First-principles data

Crystal & Symmetry & Case & experiment & Theory & Calculated min. direct gap [eV] \\
\hline
sodium trititanate & P2₁/m, monoclinic & on the r2SCAN structure & optical gap 3.7 eV (pristine, undoped, UV-vis diffuse reflectance) & PBEsol-1/2 & 4.39 \\